{"formula": "IrO(CH2CHCHCH2) adsorbed on Ir(100)", "xc": "r²SCAN+rVV10//rev-vdW-DF2", "remark": "the same calculation in rev-vdW-DF2 missed its lab check; some starts fell apart, so it may be short-lived", "formation energy ΔE_f with respect to solid iridium and gaseous CH₄, H₂O and H₂ [eV]": 3.30}
{"formula": "a Ga vacancy near the interface of SiO2 on GaN(1-100)", "case": "0.6 Å into the GaN from interface 2, at a site bonded to 3 N + 1 O, Fermi level at the VBM of GaN, against α-Ga", "xc": "HSE06", "remark": "one site in one model; a nearby site is lower; a lower state of another sort isn't counted; not converged with the cell's size; a hybrid's energy for a metal is a doubtful reference; not checked against measurements", "defect formation energy E_f for q = -2 [eV]": 11.84}
{"formula": "RuCl(CO)₃(ads) on RuAl(110) with Al/Ru termination", "xc": "RPBE//rev-vdW-DF2", "remark": "the same calculation in rev-vdW-DF2 missed its lab check", "ΔE_form, energy zero set by solid Ru and CH₄, H₂O, HCl and H₂ gases [eV]": 3.83}
{"formula": "CH₂OH on CH₂CHCH₂-precovered Ru(0001) (2.9 CH₂CHCH₂/nm²)", "case": "1.02 nm² cell", "xc": "rev-vdW-DF2", "remark": "this method missed its lab check on clean surfaces", "formation energy referenced to gas-phase CH₄, H₂O and H₂ [eV]": 0.94, "change in adsorption energy relative to the clean surface (positive = weaker binding) [eV]": 0.16}
{"formula": "H interstitial near the Ge(110) interface with GeO₂", "case": "2.4 Å into the Ge from interface 2, bonded to 2 Ge at charge +1, bonded to 1 Ge at charge -1, Fermi level at the VBM of Ge, against H2 molecules", "xc": "HSE06", "remark": "one site in one model; not checked against measurements", "defect formation energy E_f for q = +1 [eV]": 1.03, "defect formation energy E_f for q = 0 [eV]": 1.78, "defect formation energy E_f for q = -1 [eV]": 1.90}
{"formula": "CH2N(CH)CH2CH2N adsorbed on Co/Si-terminated CoSi2(110)", "xc": "r²SCAN+rVV10//rev-vdW-DF2", "remark": "the same calculation in rev-vdW-DF2 missed its lab check", "formation energy referenced to gas-phase CH₄, NH₃ and H₂ [eV]": 4.03}
{"formula": "Co(CH3N(CH2)CH2CH2N(CH3)CH3) adsorbed on Al/Co-terminated CoAl(110) precovered with 5.5 AlCl per nm²", "case": "0.91 nm² cell", "xc": "rev-vdW-DF2", "remark": "this method missed its lab check on clean surfaces; an adsorbed state may be short-lived", "formation energy ΔE_f with respect to solid cobalt and gaseous CH₄, NH₃ and H₂ [eV]": 5.84, "change in adsorption energy relative to the clean surface (positive = weaker binding) [eV]": 0.62}
{"formula": "Hf_Ga point defect close to the interface of amorphous HfO₂ on amorphous InGaZnO₄", "case": "2.2 Å into the amorphous InGaZnO4 from interface 1, at a site bonded to 5 O, Fermi level at the VBM of amorphous InGaZnO4, against hcp Hf and α-Ga", "xc": "r²SCAN", "remark": "one site in one model; not checked against measurements", "defect formation energy E_f for q = +1 [eV]": -6.34}
{"formula": "Si(CH₃)(CHCH₂) on the θ-CuAl₂(101) surface terminated by Al and Cu", "xc": "rev-vdW-DF2", "remark": "this method missed its lab check; the surface itself rearranges", "formation energy referenced to gas-phase CH₄, SiH₄ and H₂ [eV]": 2.28}
{"formula": "Hf(HCl)(NH2)CpCl adsorbed on Hf/N-terminated HfN(100)", "xc": "r²SCAN+rVV10//rev-vdW-DF2", "remark": "the same calculation in rev-vdW-DF2 missed its lab check; some starts fell apart, so it may be short-lived", "ΔE_form, energy zero set by solid Hf and CH₄, HCl, NH₃ and H₂ gases [eV]": 0.08}
{"formula": "interstitial-type H defect near the boundary of non-crystalline HfO₂ on non-crystalline SiO₂", "case": "4.0 Å into the amorphous HfO2 from interface 1, bonded to 1 O at charge +2, bonded to 3 Hf at charge -1, Fermi level at the VBM of amorphous HfO2, against H2 molecules", "xc": "HSE06", "remark": "one site in one model; not checked against measurements", "defect formation energy E_f for q = +1 [eV]": -3.17}
{"formula": "an O vacancy near the interface of amorphous La2O3 on amorphous HfO2", "case": "3.5 Å into the amorphous La2O3 from interface 1, at a site bonded to 4 La, Fermi level at the VBM of amorphous La2O3, against O2 molecules", "xc": "HSE06", "remark": "one site in one model; the defect moves or rebonds away from this site; not converged with the cell's size; a lower structure may be missing; not checked against measurements", "defect formation energy E_f for q = +2 [eV]": -2.41}
{"formula": "Al(C₂H₅)₃I on aluminum-terminated D0₂₃-structured ZrAl₃(110)", "xc": "r²SCAN+rVV10//rev-vdW-DF2", "remark": "the same calculation in rev-vdW-DF2 missed its lab check", "formation energy ΔE_f with respect to solid aluminum and gaseous CH₄, HI and H₂ [eV]": 1.99}
{"formula": "As vacancy near the pseudomorphic In₀.₅Ga₀.₅P/GaAs(001) interface", "case": "4.9 Å into the GaAs from interface 1, at a site bonded to 4 Ga, Fermi level at the VBM of GaAs, against grey As", "xc": "r²SCAN", "remark": "one site in one model; the defect moves or rebonds away from this site; not converged with the cell's size; not checked against measurements", "defect formation energy E_f for q = -2 [eV]": 4.91, "defect formation energy E_f for q = -3 [eV]": 5.42}
{"formula": "HCOO on N(CH₃)₂-precovered Mo(110) (2.7 N(CH₃)₂/nm²)", "case": "1.12 nm² cell", "xc": "rev-vdW-DF2", "remark": "this method missed its lab check on clean surfaces", "formation energy referenced to gas-phase H₂O, CH₄ and H₂ [eV]": -0.27, "change in adsorption energy relative to the clean surface (positive = weaker binding) [eV]": -0.11}
{"formula": "one F atom replacing one O atom in amorphous In-Ga-Zn oxide (In:Ga:Zn atomic ratio 1:4:1)", "case": "at an O site originally bonded to Ga at 1.82 Å, Ga at 2.03 Å, Ga at 2.18 Å, In at 2.34 Å, Fermi level at the conduction band minimum, against ½F2 and ½O2", "xc": "DD-PBE0", "remark": "a learned potential made the glass; not checked against measurements; one site in one model", "E^f (q = +1) [eV]": 0.32, "E^f (q = -1) [eV]": -0.14}